Sc4Ir3Pt in P4/mmm, 193Ir Mössbauer spectrum by r2SCAN meta-GGA => average Mössbauer isomer shift (IS) referenced to iridium metal 1.22 mm/s
FeRhIr3B3 in Pmmm, 193Ir Mössbauer spectrum by r2SCAN meta-GGA => average Mössbauer isomer shift (IS) referenced to iridium metal -0.25 mm/s
Ir3AuZn4 in I4/mmm, no. 139, 193Ir Mössbauer spectrum by r2SCAN meta-GGA => average Mössbauer isomer shift (IS) referenced to iridium metal -1.34 mm/s
Y2Ir5P2 in P4/mmm, 193Ir Mössbauer spectrum by r2SCAN meta-GGA => average Mössbauer isomer shift (IS) referenced to iridium metal -0.12 mm/s
V5Ir4Pd in P4/mmm, no. 123, 193Ir Mössbauer spectrum by r2SCAN meta-GGA => average Mössbauer isomer shift (IS) referenced to iridium metal 1.37 mm/s
MgTa2Ir3Sb3 in Cc, no. 9, 193Ir Mössbauer spectrum by r2SCAN meta-GGA => average Mössbauer isomer shift (IS) referenced to iridium metal 0.50 mm/s
CoRuRh2Ir4 in P2/m, no. 10, 193Ir Mössbauer spectrum by r2SCAN meta-GGA => average Mössbauer isomer shift (IS) referenced to iridium metal 0.58 mm/s
Sr2Ir3PtSn4 in P-4m2, no. 115, 193Ir Mössbauer spectrum by r2SCAN meta-GGA => average Mössbauer isomer shift (IS) referenced to iridium metal 0.04 mm/s